{"formula": "clean AlN(10-10) surface", "case": "Cl atom (bonded to 2 Al of the surface) of reacted AlCl3 (split into AlCl2 (on Al and N) and Cl (on Al)), coverage 1.08 × 10¹⁴ cm⁻²", "xc": "r2SCAN ΔSCF on r2SCAN+rVV10 geometries", "remark": "its lab check passed, but had no case like this; other products may be lower", "core-level Cl 2p3/2 binding energy (from the vacuum level of the adsorbate-free surface, calibrated to one measured line) [eV]": 203.72}
{"formula": "β-Si3N4 (0001) facet functionalized with NH2 at 6.0/nm² and NH at 6.0/nm²", "case": "Cl atom (in Cl2H3HfN2; bonded to Hf; accepting an H bond from N; one of 2 alike) of the adsorbed product of the step N-HfCl3* + N2H4 → N-HfCl2(NHNH2)* + HCl (earlier: HfCl4 binds at N-H and loses Cl as HCl), coverage 0.67 × 10¹⁴ cm⁻²", "xc": "HSE06 ΔSCF on r2SCAN+rVV10 geometries", "remark": "its lab check passed, but had no case like this; the product may have lower forms", "core-level Cl 2p3/2 binding energy (from the vacuum level of the adsorbate-free surface, calibrated to one measured line) [eV]": 202.02}
{"formula": "adsorbate-free Ru(0001)", "case": "Cl atom (bonded to 3 Ru of the surface) of reacted AlCl3 (split into AlCl2 (on Ru) and Cl (on Ru)), coverage 0.99 × 10¹⁴ cm⁻²", "xc": "RPBE ΔSCF on r2SCAN+rVV10 geometries", "remark": "its lab check passed, but had no case like this; other products may be lower", "core-level Cl 2p3/2 binding energy (from the Fermi level, calibrated to one measured line) [eV]": 198.88}
{"formula": "amorphous Al2O3 surface at a coverage of 7.2 F atoms per nm²", "case": "Cl atom (bonded to B, and to Al of the surface; Cl-B 1.88 Å, Cl-surface Al 2.59 Å) of intact adsorbed BCl3, coverage 0.90 × 10¹⁴ cm⁻²", "xc": "HSE06 ΔSCF on r2SCAN+rVV10 geometries", "remark": "its lab check passed, but had no case like this; one small patch, and a learned potential made the glass; the surface is metastable, as it has a lower form; partly dissociated, with a bond stretched by over 18%; at best metastable, as a reacted form is lower; a bond of the surface opens", "core-level Cl 2p3/2 binding energy (from the vacuum level of the adsorbate-free surface, calibrated to one measured line) [eV]": 206.07}
{"formula": "Mo(110) surface with a 1/2 ML (2×1) oxygen overlayer in threefold sites", "case": "Cl atom (in Cl3Hf; bonded to Hf, and to Mo of the surface) of reacted HfCl4 (split into Cl3Hf (on Mo and O) and Cl (on Mo)), coverage 0.89 × 10¹⁴ cm⁻²", "xc": "PBEsol ΔSCF on r2SCAN+rVV10 geometries", "remark": "its lab check passed, but had no case like this; other products may be lower", "core-level Cl 2p3/2 binding energy (from the Fermi level, calibrated to one measured line) [eV]": 199.08}
{"formula": "adsorbate-free (111) surface of CoSi2 with Si/Co/Si as its top three atomic layers", "case": "Cl atom (in Cl2In; bonded to In) of reacted InCl3 (split into Cl2In (on Co and Si) and Cl (on Co and Si)), coverage 0.91 × 10¹⁴ cm⁻²", "xc": "RPBE ΔSCF on r2SCAN+rVV10 geometries", "remark": "its lab check passed, but had no case like this; other products may be lower; a charge-transfer final state, so the main line may lie higher", "core-level Cl 2p3/2 binding energy (from the Fermi level, calibrated to one measured line) [eV]": 198.38}
{"formula": "SiO2(0001) (α-quartz, 9.7 geminal silanols/nm²)", "case": "Cl atom (bonded to Mo; one of 4 alike) of intact adsorbed MoOCl4, coverage 0.70 × 10¹⁴ cm⁻²", "xc": "PBEsol ΔSCF on r2SCAN+rVV10 geometries", "remark": "its lab check passed, but had no case like this", "core-level Cl 2p3/2 binding energy (from the vacuum level of the adsorbate-free surface, calibrated to one measured line) [eV]": 204.89}
{"formula": "clean monoclinic HfO2(-111) slab", "case": "Cl atom (bonded to Hf) of intact adsorbed HfCl4, coverage 0.76 × 10¹⁴ cm⁻²", "xc": "PBEsol ΔSCF on r2SCAN+rVV10 geometries", "remark": "its lab check passed, but had no case like this; partly dissociated, with a bond stretched by over 18%", "core-level Cl 2p3/2 binding energy (from the vacuum level of the adsorbate-free surface, calibrated to one measured line) [eV]": 203.84}
{"formula": "H–Si(100)(2×1) with one Si–H bond per dimer atom", "case": "Cl atom (in Cl3Ge; bonded to Ge; one of 3 alike) of reacted GeCl4 (split into Cl3Ge (on Si) and Cl (on Si)), coverage 0.85 × 10¹⁴ cm⁻²", "xc": "HSE06 ΔSCF on r2SCAN+rVV10 geometries", "remark": "its lab check passed, but had no case like this; other products may be lower", "core-level Cl 2p3/2 binding energy (from the vacuum level of the adsorbate-free surface, calibrated to one measured line) [eV]": 203.66}
{"formula": "NiSi(010) (clean surface, Pnma indexing, b = shortest axis)", "case": "Cl atom (bonded to Si of the surface; one of 2 alike) of reacted TaCl5 (split into Cl3Ta (on Ni and Si) and 2 × Cl (on Si)), coverage 0.89 × 10¹⁴ cm⁻²", "xc": "r2SCAN ΔSCF on r2SCAN+rVV10 geometries", "remark": "its lab check passed, but had no case like this; the thin slab distorts; the surface is metastable, as it has a lower form; other products may be lower", "core-level Cl 2p3/2 binding energy (from the Fermi level, calibrated to one measured line) [eV]": 198.61}
{"formula": "bare Ir(111)", "case": "Cl atom (bonded to 3 Ir of the surface; one of 2 alike) of the adsorbed product of the step TiCl3* → TiCl2* + Cl* (earlier: TiCl4 dissociates at its bond to Cl), coverage 0.98 per nm²", "xc": "r2SCAN ΔSCF on r2SCAN+rVV10 geometries", "remark": "its lab check passed, but had no case like this; the product may have lower forms", "core-level Cl 2p3/2 binding energy (from the Fermi level, calibrated to one measured line) [eV]": 198.70}
{"formula": "adsorbate-free Cu(111)", "case": "Cl atom (bonded to Sb, and to Cu of the surface; one of 2 alike) of intact adsorbed SbCl3, coverage 1.14 × 10¹⁴ cm⁻²", "xc": "r2SCAN ΔSCF on r2SCAN+rVV10 geometries", "remark": "its lab check passed, but had no case like this; at best metastable, as a reacted form is lower", "core-level Cl 2p3/2 binding energy (from the Fermi level, calibrated to one measured line) [eV]": 198.50}
{"formula": "adsorbate-free Al(111)", "case": "Cl atom (bonded to Al of the surface; Cl-surface Al 2.18 Å) of the adsorbed product of the step MoO2Cl* → MoO2* + Cl* (earlier: MoO2Cl2 dissociates at its bond to Cl), coverage 0.91 × 10¹⁴ cm⁻²", "xc": "r2SCAN ΔSCF on r2SCAN+rVV10 geometries", "remark": "its lab check passed, but had no case like this; the product may have lower forms", "core-level Cl 2p3/2 binding energy (from the Fermi level, calibrated to one measured line) [eV]": 198.08}
{"formula": "bare a-InGaZnO4", "case": "Cl atom (in Cl3Si; bonded to Si; one of 2 alike) of reacted SiCl4 (split into Cl3Si (on O and Zn) and Cl (on Ga)), coverage 0.86 × 10¹⁴ cm⁻²", "xc": "PBEsol ΔSCF on r2SCAN+rVV10 geometries", "remark": "its lab check passed, but had no case like this; one small patch, and a learned potential made the glass; other products may be lower", "core-level Cl 2p3/2 binding energy (from the vacuum level of the adsorbate-free surface, calibrated to one measured line) [eV]": 205.77}
{"formula": "clean NiAl(110) surface", "case": "Cl atom (in Cl3Si; bonded to Si, and to Al of the surface) of reacted SiCl4 (split into Cl3Si (on Al and Ni) and Cl (on Al and Ni)), coverage 1.08 × 10¹⁴ cm⁻²", "xc": "RPBE ΔSCF on r2SCAN+rVV10 geometries", "remark": "its lab check passed, but had no case like this; other products may be lower", "core-level Cl 2p3/2 binding energy (from the Fermi level, calibrated to one measured line) [eV]": 199.19}
{"formula": "bare monoclinic ZrO2(-111)", "case": "Cl atom (in Cl3Hf; bonded to Hf) of the adsorbed product of the step HfCl4 → HfCl3* + Cl*, coverage 0.75 per nm²", "xc": "r2SCAN ΔSCF on r2SCAN+rVV10 geometries", "remark": "its lab check passed, but had no case like this; the product may have lower forms", "core-level Cl 2p3/2 binding energy (from the vacuum level of the adsorbate-free surface, calibrated to one measured line) [eV]": 204.40}
{"formula": "adsorbate-free Rh(111)", "case": "Cl atom (bonded to Si, and to Rh of the surface) of intact adsorbed SiMe3Cl, coverage 1.01 × 10¹⁴ cm⁻²", "xc": "r2SCAN ΔSCF on r2SCAN+rVV10 geometries", "remark": "its lab check passed, but had no case like this; at best metastable, as a reacted form is lower", "core-level Cl 2p3/2 binding energy (from the Fermi level, calibrated to one measured line) [eV]": 199.62}
{"formula": "adsorbate-free W(110)", "case": "Cl atom (in Cl2Ti; bonded to Ti, and to W of the surface; one of 2 alike) of reacted TiCl4 (split into Cl2Ti (on W) and 2 × Cl (on W)), coverage 0.88 × 10¹⁴ cm⁻²", "xc": "RPBE ΔSCF on r2SCAN+rVV10 geometries", "remark": "its lab check passed, but had no case like this; other products may be lower", "core-level Cl 2p3/2 binding energy (from the Fermi level, calibrated to one measured line) [eV]": 199.01}
{"formula": "adsorbate-free Co(0001)", "case": "Cl atom (in Cl3Hf; bonded to Hf, and to Co of the surface) of the adsorbed product of the step HfCl4 → HfCl3* + Cl*, coverage 1.19 × 10¹⁴ cm⁻²", "xc": "r2SCAN ΔSCF on r2SCAN+rVV10 geometries", "remark": "its lab check passed, but had no case like this; the product may have lower forms", "core-level Cl 2p3/2 binding energy (from the Fermi level, calibrated to one measured line) [eV]": 198.89}
{"formula": "clean RuAl(110) surface", "case": "Cl atom (in Cl4Mo; bonded to Mo, and to Al and Ru of the surface) of reacted MoCl5 (split into Cl4Mo (on Al and Ru) and Cl (on Al and Ru)), coverage 1.00 × 10¹⁴ cm⁻²", "xc": "RPBE ΔSCF on r2SCAN+rVV10 geometries", "remark": "its lab check passed, but had no case like this; other products may be lower", "core-level Cl 2p3/2 binding energy (from the Fermi level, calibrated to one measured line) [eV]": 198.80}